Simulation summary

Crystal & Symmetry & System & Method & Remark & Result & experiment \\
\hline
GaAl$_2$NP$_2$ & I$\bar{4}$m2, tetragonal & (100)-oriented surface, 5.5 Å thick layer & HSE06@PBE & - & theoretical electronic band gap 0.93 eV & - \\
Ti$_2$HfSnS$_8$ & C222, orthorhombic & - & optB88-vdW & doubtful: the gap is so narrow that the bands may be inverted & m$_h$* (harmonic average over directions) 0.916 m_e & - \\
LaNi$_2$As$_2$ & P4/nmm, tetragonal & (100)-oriented surface, 8.4 Å thick layer & PBE & doubtful: it includes the strain energy of another functional's geometry & surface formation energy 0.90 J m⁻² & - \\
BiScTe$_3$ & Cm, monoclinic & - & PBE+D3(BJ) & - & bulk elastic modulus 37 GPa & - \\
Zr$_3$Ga$_2$ & P4/mbm, tetragonal & (100)-oriented surface, 3.7 Å thick layer & PBE & - & electronic DOS in a window of about ±0.2 eV centered on the Fermi energy 1.675 states/eV per atom & - \\
ordered Cs$_{0.5}$Rb$_{0.5}$ & - & (010)-cut slab, roughly 13 angstroms thick, using the ordered phase's crystallographic axes & PBEsol & - & electron work function 2.18 eV & - \\
2H-MoTe2 & P63/mmc & under +1% of biaxial strain in the (0001) plane & HSEsol & - & theoretical width of the largest electronic gap close to E$_F$ 1.077 eV; theoretical HOMO-LUMO gap 1.077 eV & unstrained MoTe2 (2H, P63/mmc): band gap = 1.0 eV (bulk, indirect) \\
ordered Sn$_{0.5}$Si$_{0.5}$ & Pmma, orthorhombic & (100)-oriented surface, 8.6 Å thick hydrogen-passivated film & PBE & - & electron work function 4.09 eV & - \\
dhcp cobalt metal & - & - & LDA & - & electronic DOS in a window of about ±0.4 eV centered on the Fermi energy 1.022 states/eV per atom; spin polarisation near the Fermi level -47.83 %; maximum site-projected spin moment 1.634 μB & Co (phase not stated): ordered moment = 1.71 μB (for Co, spin moment, 3d plus 4s, neutron diffraction) \\
Co$_2$AlPb$_2$ & P$\bar{3}$m1, trigonal & neutral point defect $\mathrm{Al_{i}}$, supercell size: 30 atoms & LDA & - & maximum atomic displacement in the host lattice 1.548 angstrom & - \\
ordered GeS$_{0.5}$Se$_{0.5}$ & - & point defect $\mathrm{Al_{Ge}}$ (next to 2 S and 1 Se) in a sheet, 25% Al doping & PBEsol & doubtful: the moment doesn't fit the electron count, so bands are partly filled on this k-mesh & cell spin magnetic moment 0.875 μB; maximum site-projected spin moment 0.184 μB & - \\
GeSiO4 & C2 & - & PBE & - & mean interatomic distance between germanium and its 4 nearest neighbouring atoms 1.755 angstrom & - \\
AlB2-type zirconium boride & - & (11$\bar{2}$0)-oriented surface, 6.3 Å thick layer & PBEsol & - & electronic DOS in a window of about ±0.2 eV centered on the Fermi energy 0.394 states/eV per atom & - \\
Fe$_3$Co$_2$ & R$\bar{3}$m, rhombohedral & (0001)-oriented surface, 12.3 Å thick layer & PBEsol & doubtful: it includes the strain energy of another functional's geometry & surface formation energy 2.91 J m⁻² & - \\
In$_3$P$_2$As & Imm2, orthorhombic & - & r2SCAN & - & electron band mass 0.05 m_e & - \\
ordered Mg$_{0.4}$Zn$_{0.6}$O & I$\bar{4}$m2, tetragonal & neutral point defect $\mathrm{V_{Zn}}$ (site 1 of 2), supercell size: 50 atoms & PBE+D3 & - & cell spin magnetic moment 2 μB; maximum site-projected spin moment 0.309 μB & - \\